formula, system, functional, Sb–O(carboxy) WBI, min. Sb–O(hydroxo) Wiberg bond order (WBO), max. WBI(Sb–OH), Wiberg index of the antimony–water bond
aqueous [Sb(C2H3O2)(OH)2(H2O)], "seesaw, singlet, ligand bound by 1 carboxyl O; ligand, in any protonation state: acetate", ωB97M-V/SMD//B3LYP-D4 with no outer waters, 0.47, 0.71, 0.72, 0.15